r²SCAN+rVV10 predicts that a Ru atom (bonded to H and 6 C, and to 4 Cu of the surface) of intact adsorbed Ru(EtCp)2 on bare Cu(100) (coverage 0.99 per nm²) (remark: partly dissociated, with a bond stretched by over 18%) has a Ru–H bond length of 1.86 Å, a minimum bond distance r_min(Ru–C) of 2.18 Å, a longest Ru–C bond length of 2.53 Å, a smallest r(Ru–Cu) to a substrate atom of 2.57 Å, a largest Ru(adsorbate)–Cu(surface) bond distance of 2.61 Å and a height above the topmost non-hydrogen atom of the adsorbate-free surface of 1.9 Å.